DFT results

With PBEsol+D3(BJ), we obtain for BeMgSe₂ (space group P6₃mc, no. 186) a V/N of 20.8 Å3/atom.

With PBEsol, we obtain for NbLi₇O₆ (space group R3, no. 146) (biaxial ε∥ = -2%, (0001) plane) a V/N of 8.9 Å3/atom.

Calculations on NiCl₂ (space group P3̄m1, no. 164) with rev-vdW-DF2 yield a calculated density of 3.709 g/cm3, a mean distance to the closest neighbouring atom of 2.384 Å, a cell parameter a of 3.451 Å, a lattice parameter c of 5.625 Å and a closest interatomic contact involving nickel of 2.384 Å. As measured, NiCl2 (hexagonal, R-3m) has a density of 3.55 g/cm³ (298 K).

Calculations on CrZrN₂ (space group P3̄m1, no. 164) (keeping the ZrMoN₂ lattice) with PBE yield a magnetization M of 0.59 Bohr magnetons per atom.

With PBEsol, we obtain for ordered Cd₀.₅Zn₀.₅Te (space group P3m1, no. 156) (biaxial ε∥ = -1.5%, (0001) plane) (remark: without LO-TO splitting) a highest phonon wavenumber at q = 0 (without LO–TO splitting) of 179 cm⁻¹.

With PBEsol, we obtain for HFeO₂ (space group C2/c, no. 15) an enthalpy of formation of -1.20 eV per atom. When HFeO2 (phase not stated) is measured, the formation enthalpy is -1.448 eV/atom (298 K).

Calculations on a sheet of WSTe with PBEsol (remark: doubtful) yield an E_vac − E_CBM of 3.08 eV.

Calculations on ordered Ga₀.₅Al₀.₅P (space group R3m, no. 160) (under 6 GPa) with r²SCAN yield a hole effective mass mh* harmonically averaged over directions of 0.294 m0.

Calculations on PbZrS (space group P4/nmm, no. 129) (biaxial ε∥ = -1.5%, (001) plane) with r2SCAN+rVV10 (remark: doubtful: it includes the strain energy of another functional's geometry) yield an elastic strain energy of 12.64 meV atom⁻¹.

Calculations on a two-dimensional crystal of BiAgPCl (ε_biax = +2% in plane) with r²SCAN yield a computed minimum direct energy gap of 0.928 eV.

With PET-OMat-S (machine-learned potential), we obtain for MnTiSr₂O₆ (space group P4/mmm, no. 123) ([100] axis strained uniaxially by -1%) (remark: not the ground state) an elastic strain energy of 0.896 meV atom⁻¹ and a uniaxial tensile stress (negative in compression) of -2.436 GPa.

Calculations on NiIrTi₂Si₂ (space group P2₁/m, no. 11) ([001] axis strained uniaxially by +0.75%) with PBE yield a cell parameter a of 6.222 Å, a b of 3.744 Å, a lattice parameter c of 7.216 Å, a calculated density of 7.958 g/cm3, a mean distance to the closest neighbouring atom of 2.437 Å and a smallest first-neighbour distance of silicon of 2.308 Å.